DFT results

rock-salt SSr (under biaxial strain of +3.6% in the (001) plane, other dimensions fixed) was studied in GLLB-SC (remark: doubtful), where its average electron effective mass equals 0.47 m₀. Within PBEsol, Al2Cu3GaO6 (space group C2/m) is found to have an average electron effective mass of 0.60 m₀. Within PBEsol, Li2N2Zr (space group P-3m1) (+1.6% equibiaxial strain in (0001)) is found to have an average electron effective mass of 0.81 m₀. Within PBE, ordered In0.5Al0.5P (space group P-4m2) (+2.4% equibiaxial strain in (100)) is found to have an average electron effective mass of 0.14 m₀. Within PBEsol, TlSe-type InS2Tl (space group I4/mcm) is found to have an average electron effective mass of 0.37 m₀. Al2As3In (space group I-4m2) was studied in PBE, where its average electron effective mass equals 0.06 m₀. Within PBE, BiSeTeTl (space group C2/m) is found to have an average electron effective mass of 0.11 m₀. tetragonal BaO2 (space group I4/mmm) (at 7.5 GPa) was studied in PBE+D3(BJ), where its average electron effective mass equals 0.53 m₀. Nowotny–Juza LiPZn (P = 8 GPa) was studied in LDA (VWN), where its average electron effective mass equals 0.31 m₀. zinc-blende BP (space group F-43m) ([110]–[001] shear strain: +2.25%) was studied in GFN1-xTB (tight binding) (remark: doubtful), where its average electron effective mass equals 0.52 m₀. As measured, unstrained BP (zincblende, F-43m) has an electron mass of 0.67 m_e (300 K). AsBrCa2 (space group R-3m) was studied in PBEsol+D3, where its average electron effective mass equals 0.40 m₀. B1 CaS (-1.2% [001] uniaxial strain) was studied in PBE+D3(BJ) (remark: doubtful), where its average electron effective mass equals 0.41 m₀. B1 CaSe (-1% equibiaxial strain in (001)) was studied in TASK (remark: doubtful), where its average electron effective mass equals 0.39 m₀. Within PW91, T2-MgAl2C2 (space group P-3m1) is found to have an average electron effective mass of 0.36 m₀. Within PBEsol, Al2N3Sc (space group I-4m2) is found to have an average electron effective mass of 0.45 m₀. C2HfSi (space group P3m1) (-1.6% [1-100] uniaxial strain) was studied in PBE, where its average electron effective mass equals 0.38 m₀. ordered CuI0.75Cl0.25 (space group P-43m) was studied in PBEsol, where its average electron effective mass equals 0.16 m₀. Within GLLB-SC, cubic AsB (space group F-43m) is found to have an average electron effective mass of 0.29 m₀. sphalerite TeZn (-1% equibiaxial strain in (001)) was studied in PBEsol, where its average electron effective mass equals 0.09 m₀. In experiments on unstrained TeZn (cubic (Td), F-43m), the electron mass is 0.12 m_e (single crystal). Within optB88-vdW, cubic AlSb (+1.5% [111] uniaxial strain) (remark: doubtful) is found to have an average electron effective mass of 0.17 m₀. In the lab, unstrained AlSb (zincblende, F-43m) shows an electron mass of 0.39 m_e (X minimum). wurtzite BeTe (space group P6_3mc) was studied in GLLB-SC, where its average electron effective mass equals 0.35 m₀. Within r²SCAN, LiPN2 (space group I-42d) (at 10 GPa) is found to have an average electron effective mass of 0.42 m₀. Within PBEsol, InGaN2 (space group R-3m) is found to have an average electron effective mass of 0.28 m₀. Within PBEsol, Al3Ba2H3Si3Sr (space group R3) is found to have an average electron effective mass of 0.27 m₀. Within PBEsol, ceria (CeO2) (space group Fm-3m) (-0.75% equibiaxial strain in (001)) (remark: doubtful) is found to have an average electron effective mass of 3.07 m₀. CdGeN2 (space group R-3m) (with the lattice vectors of ZnGeN2) was studied in GLLB-SC, where its average electron effective mass equals 0.20 m₀. Within r²SCAN, rhombohedral Al4C3 (space group R-3m) (P = 10 GPa) is found to have an average electron effective mass of 0.34 m₀. Within PBEsol, antifluorite Rb2S (space group Fm-3m) (ε = +2.25% along [001], all other strain components zero) is found to have an average electron effective mass of 0.34 m₀. Within PBEsol, MgHgS2 (space group P-4m2) (-3% uniaxial strain along [001]) is found to have an average electron effective mass of 0.14 m₀. Ca2P2Zn (space group I4/mmm) was studied in TASK, where its average electron effective mass equals 0.47 m₀. Within PBE, GeS2 (space group I-42d) (with the lattice vectors of GeSe2) is found to have an average electron effective mass of 0.73 m₀. CaMg2Sb2 (space group P-3m1) was studied in LDA, where its average electron effective mass equals 0.27 m₀.